Calculated properties

Within r2SCAN meta-GGA, LiOsF₆ (R3̄, no. 148) is found to have a largest spin moment on one atom of 1.676 μB. Within HSE06 hybrid DFT, KNaEuNbO₅ (P4/nmm, no. 129) is found to have a largest spin moment on one atom of 6.003 μB. Na₈Cu₅O₁₀ (Cm, no. 8) was studied in HISS, where its largest spin moment on one atom equals 0.724 μB. Within HSE12s, MnAg₃S₄ (I4̄2m, no. 121) is found to have a largest spin moment on one atom of 3.618 μB. Within HSE06+D3(BJ), Mo₄ReS₉Te (Cm, no. 8) is found to have a largest spin moment on one atom of 0.546 μB. TiHf₂NbO₈ (Cmmm, no. 65) was studied in TASK, where its largest spin moment on one atom equals 0.862 μB. ZrVO₄ (P2/c, no. 13) was studied in r2SCAN+D3(BJ)-ATM, where its largest spin moment on one atom equals 0.828 μB. A sheet of CoBr2 (P-3m1) (2 layers) was studied in mTASK, where its largest spin moment on one atom equals 2.733 μB.